{"formula": "pristine (100) surface of TiN", "case": "reaction [C6H6N]* + Mo(NMe2)4 → NMe2* + [C6H6N]Mo(NMe2)3 (Mo(NMe2)4 = tetrakis(dimethylamido)molybdenum) at a full inhibitor layer of aniline (bound by aniline → C6H6N* + ½ H2; 4.5 per nm²), 1.78 nm² cell, gas at 10 Pa", "xc": "transition-state theory on r2SCAN+rVV10", "remark": "not checked against measurements; from a constrained structure, not a true saddle; with estimated vibrations", "log10 of the reaction probability per collision (250 °C)": -44.6}